r²SCAN run on KAg₃CdC₆N₆ (P312, No. 149) finished: cell parameter a = 6.763 angstrom, c-axis length = 8.485 angstrom, ρ_calc = 3.119 g/cc, nearest-neighbor distance averaged over all atoms = 1.487 angstrom, d_min(N–first shell) = 1.165 angstrom, distance from N to its farthest first-shell neighbor = 1.165 angstrom
PBEsol run on Ba2Sr2Se3Te (Pmmm), +2% biaxial strain in the (001) plane, other dimensions held finished: calculated VBM–CBM gap = 1.74 eV
PBEsol run on alpha-cobalt (P6₃/mmc, No. 194), spins 90° spiral finished: nearest-neighbor distance averaged over all atoms = 2.435 angstrom
r²SCAN run on CuRh₅Al₉ (R3, No. 146), at 9 GPa finished: density of electronic states g(E) within roughly 0.4 eV on either side of the Fermi level = 0.395 states/eV per atom
LDA run on SrMgS₂ (Pmmn, No. 59) finished: E_f = -2.02 eV/atom
PBEsol run on Si₂CO₆ (C2, No. 5), +1.5% biaxial strain in the (001) plane, other dimensions held finished: energy relative to the unstrained structure = 2.065 meV atom⁻¹, mean biaxial stress (tension positive) = 2.655 GPa
MACE-MPA-0 (machine-learned potential) run on Ba₃RuO₆ (C2/m, No. 12) finished: E_f = -2.17 eV/atom
rev-vdW-DF2 run on PdGeS₂Se (C2/m, No. 12) finished: effective mass of electrons = 0.36 m0